| crystal | space group | system | theory | remark | result |
|---|---|---|---|---|---|
| BN (boron nitride) | F-43m | titanium on the boron site, charge +1, atom: N with 3 B at 1.55 Å and 1 Ti at 1.81 Å, 1.8 Å from the defect | PBEsol ΔSCF on r2SCAN geometries | such values missed their lab check | core-level N 1s binding-energy shift (relative to the perfect crystal) 0.24 eV |
| amorphous SiO2 with 4.1 OH per nm² | - | N atom (in C4H12NSi; bonded to H, C and Si; accepting an H bond from O) of the adsorbed product of the step O-H* + SiH2(NHtBu)2 → O-SiH2(NHtBu)* + tBuNH2, coverage 0.69 per nm² | r2SCAN ΔSCF on r2SCAN+rVV10 geometries | not checked against measurements; one small patch, and a learned potential made the glass; the surface is metastable, as it has a lower form; the product may have lower forms | core-level N 1s binding-energy shift (relative to N bonded to H, C and Si in gaseous SiH2(NHtBu)2) 0.73 eV; initial-state part of the N 1s shift (relative to N bonded to H, C and Si in gaseous SiH2(NHtBu)2) 1.40 eV; final-state (screening) part of the N 1s shift (relative to N bonded to H, C and Si in gaseous SiH2(NHtBu)2) -0.67 eV |
| pristine RuAl(110) | - | N atom (bonded to 2 C and Ti; N-C 1.43 to 1.44 Å, N-Ti 1.95 Å) of intact adsorbed Ti(NMe2)4, θ = 1.00 nm⁻² | PBEsol ΔSCF on r2SCAN+rVV10 geometries | not checked against measurements | core-level N 1s binding-energy shift (relative to N bonded to 2 C and Ti in gaseous Ti(NMe2)4, after adding the adsorbate-free surface's work function) 0.11 eV |
| clean (-111)-oriented monoclinic HfO$_{2}$ surface | - | N atom (bonded to 2 C and Si, and to Hf of the surface; one of 2 alike) of intact adsorbed SiMe2(NMe2)2, θ = 0.76 nm⁻² | PBEsol ΔSCF on r2SCAN+rVV10 geometries | not checked against measurements; at best metastable, as a reacted form is lower | core-level N 1s binding-energy shift (relative to N bonded to 2 C and Si in gaseous SiMe2(NMe2)2) 0.83 eV |
| Mo(110) with one threefold-site O atom per two top-layer Mo atoms (2×1 periodicity) | - | N atom (bonded to 2 C and Sn; one of 2 alike) of intact adsorbed Sn(NMe2)4, θ = 0.89 nm⁻² | r2SCAN ΔSCF on r2SCAN+rVV10 geometries | not checked against measurements; the hole is probably overscreened in this small cell | core-level N 1s binding-energy shift (relative to N bonded to 2 C and Sn in gaseous Sn(NMe2)4, after adding the adsorbate-free surface's work function) -0.41 eV; final-state (screening) part of the N 1s shift (relative to N bonded to 2 C and Sn in gaseous Sn(NMe2)4, after adding the adsorbate-free surface's work function) -1.42 eV |
| beta-silicon nitride | P6$_{3}$/m | carbon on the nitrogen site adjacent to boron on the silicon site, charge +2, on the N site with 3 Si at 1.73 Å, atom: N with 1 C at 1.35 Å and 2 Si at 1.87 to 1.89 Å, 1.3 Å from the defect | PBEsol ΔSCF on r2SCAN geometries | such values missed their lab check; less sure, as charge may have moved towards the hole | core-level N 1s binding-energy shift (relative to the same site in the perfect crystal) 2.83 eV; core-level N 1s binding-energy shift (relative to the mean over N's sites in the perfect crystal) 2.55 eV |
| clean Si(100)-p(2×2) with buckled dimers | - | N atom (bonded to H and 2 Si, and to Si of the surface) of intact adsorbed SiMe3(NHSiMe3), θ = 0.85 nm⁻² | PBEsol ΔSCF on r2SCAN+rVV10 geometries | not checked against measurements; at best metastable, as a reacted form is lower | core-level N 1s binding-energy shift (relative to N bonded to H and 2 Si in gaseous SiMe3(NHSiMe3)) 1.28 eV |
| amorphous Al$_{2}$O$_{3}$ surface at a coverage of 7.2 OH per nm² | - | N atom (bonded to H, and to O and 2 Al of the surface) of intact adsorbed NH, θ = 0.90 nm⁻² | r2SCAN ΔSCF on r2SCAN+rVV10 geometries | not checked against measurements; one small patch, and a learned potential made the glass; the surface is metastable, as it has a lower form; at best metastable, as a reacted form is lower; a bond of the surface opens | core-level N 1s binding-energy shift (relative to N bonded to 3 H in gaseous NH3) -0.85 eV; initial-state part of the N 1s shift (relative to N bonded to 3 H in gaseous NH3) 1.53 eV; final-state (screening) part of the N 1s shift (relative to N bonded to 3 H in gaseous NH3) -2.38 eV |